Task: estimate the r²SCAN+rVV10 result for K$_3$Er$_2$YSe$_6$ in C2/m.
Answer: electron DOS mass m$_{de}$ 1.4 mₑ, effective density of states in the conduction band at room temperature 4e+19 cm^-3, energy separation between the two lowest conduction bands 0.38 eV, hole effective mass 0.69 mₑ, m*$_{DOS}$,h 1.4 mₑ and effective density of states at the valence band edge at room temperature 4e+19 cm^-3

Q: What does r²SCAN give for Y$_2$ZrIr$_3$ in P$\bar{3}$m1?
A: The plasma frequency ω$_p$ is 5.08 eV, the r.m.s. Fermi speed is 5.89 ×10⁵ m/s, the resistivity–mean free path product (ρλ) is 12.0 ×10⁻¹⁶ Ω m², the lowest free-carrier plasma energy is 5.02 eV, the ω$_p$,max is 5.11 eV and the best-axis ρλ is 11.8 ×10⁻¹⁶ Ω m².

Task: estimate the r²SCAN result for BaRhPtIn2 in P4/nmm.
Answer: spectral width of the hyperbolic regime 0.00 eV and average interband dielectric loss factor ε″ over the 800–2500 nm band 35

Task: estimate the r²SCAN+U+rVV10 result for Rb$_2$CoCl$_5$ in P2/m.
Answer: effective electron mass in the b direction 4.5 mₑ and effective electron mass in the c direction 4.6 mₑ

Q: What does r²SCAN shifted to the HSE06 gap give for Sr$_3$ScAl$_2$O$_8$ in C2/c?
A: The principal refractive index at 589 nm (57° from a) is 1.86, the refractive index (589 nm, 22° from c) is 1.96 and the index of refraction along b at a wavelength of 589 nm is 2.10.

Task: estimate the r²SCAN result for RhO in P4$_2$/mmc.
Answer: Bader volume averaged over Rh sites 13.7 Å3 and Bader volume averaged over O sites 8.9 Å3

Task: estimate the r²SCAN+rVV10 result for Ag2HgGeSe2S2 in C2.
Answer: zz component of the Se electric-field-gradient tensor in its principal axis system -26.5 ×10²¹ V/m², EFG asymmetry (Se) 0.92, zz component of the S electric-field-gradient tensor in its principal axis system 12.5 ×10²¹ V/m², EFG asymmetry (S) 0.55, magnitude of e²qQ/h at the S site 20.9 MHz and highest pure quadrupole resonance frequency of sulfur 11.0 MHz

Q: What does r²SCAN give for Sc$_6$PdPt$_5$ in Cmmm?
A: The N(E$_F$) with SOC is 0.54 per eV per atom.

Task: estimate the r²SCAN result for BaAg in Pnma.
Answer: spectral width of the hyperbolic regime 0.00 eV and average interband dielectric loss factor ε″ over the 800–2500 nm band 30

Q: What does r²SCAN shifted to the HSE06 gap give for monoclinic ZnWO$_4$?
A: The long-wavelength index of refraction is 2.22, the ε$_{inf}$ is 4.92, the index of refraction at 589 nm is 2.29, the long-wavelength birefringence is 0.137, the birefringence (λ = 589 nm) is 0.153 and the Abbe value is 25.
In experiments on it, the refractive index is 2.19 (single crystal, at 633 nm).

Task: estimate the r²SCAN result for La$_2$Nb$_2$Ge$_2$N in I4/mmm.
Answer: second-order elastic constant C$_{11}$ 224 GPa, second-order elastic constant C$_{12}$ 91.1 GPa, second-order elastic constant C$_{13}$ 46.2 GPa, second-order elastic constant C$_{33}$ 149 GPa, second-order elastic constant C$_{44}$ 45.6 GPa and second-order elastic constant C$_{66}$ 70.8 GPa

Task: estimate the r²SCAN+rVV10 result for Y$_3$AlS in Pnma.
Answer: number of electrons outside the atoms per formula unit 0.05